DFT results

We ran rev-vdW-DF2 on TaSeS (space group R3m) (1 + 1 superlattice) and found that its cell volume per atom is 20.9 Å3/atom.
We ran DFT (PBEsol) on AgAuCu$_{2}$Co$_{2}$Sn$_{2}$ (space group Pmmm) (SL with (m, n) = (2, 2)) and found that its cell volume per atom is 14.5 Å3/atom.
When TiTa (space group Pmmn) is calculated with DFT (PBEsol), the cell volume per atom is 17.1 Å3/atom.
We ran DFT (PBEsol) on La$_{2}$Au$_{8}$InAg (space group P$\bar{4}$m2) (SL with (m, n) = (2, 2)) and found that its cell volume per atom is 20.2 Å3/atom.